Crystal & Space group & Theory & E$_f$ [eV/atom] \\
\hline
AlBF6 & Fm-3m & r²SCAN & -3.00 \\
ThOs$_4$Sb$_{12}$ & Im$\bar{3}$ & r2SCAN+rVV10 & -0.22 \\